DFT results

Ga3AlAs3Sb [Cm], (010) surface, 6.1 Å film | PBEsol | conduction band minimum below the vacuum level: 4.91 eV
AlBN2 [Cm], (010) surface, 8.1 Å film | PBEsol | mean nearest-neighbour distance: 1.566 Å | distance between the top and bottom atomic planes of the slab: 7.016 Å | min. internuclear distance: 1.438 Å
InCu7O4 [C2/m], neutral Cu vacancy (site 3 of 4), 24-atom cell, from the pure elements | LDA (remark: doubtful: it includes the strain energy of another functional's geometry) | formation energy E$_{f}$: 0.71 eV
rhombohedral ordered ScIn$_{0.5}$Ga$_{0.5}$O$_{3}$ [R3], neutral indium vacancy (VIn), 40 atoms per supercell | PBEsol | net μ$_{spin}$ per cell: 2.997 μ_B | maximum atom-resolved spin moment: 0.394 μ_B
rhombohedral ordered Ge$_{0.5}$Si$_{0.5}$CrSe$_{3}$ [R3] | HSEsol | maximum atom-resolved spin moment: 3.114 μ_B
magnesium oxide (MgO), thin (110)-oriented layer, ~10 Å thick, outermost Mg replaced by Zn | HSE06@PBE | calculated minimum direct energy gap: 2.921 eV
δ-Al$_{3}$Ni$_{2}$, (0001) slab, film 14.6 angstroms in thickness | PBEsol | DOS within ~0.2 eV of E$_{F}$: 0.259 states/eV per atom
trigonal MgCdZnO$_{3}$ [P3m1] | PBEsol | m$_{e}$*: 0.20 m_e
trigonal TaNbVN$_{3}$ [P3m1] | PET-OMAD-S (machine-learned potential) | elastic constant C$_{44}$: 194.5 GPa
GaAlP2 [P3m1], (11-20) surface, 5.8 Å film | PBEsol | conduction band minimum below the vacuum level: 4.66 eV
trigonal Cs$_{2}$RbSn$_{3}$Br$_{9}$ [P-3m1] | PBE | ΔE$_{f}$: -1.31 eV per atom
bct Si [I4/mmm] | r2SCAN | bulk modulus B: 89 GPa [experimental value: Si (Fd-3m): bulk modulus = 98.8 GPa (300 K)]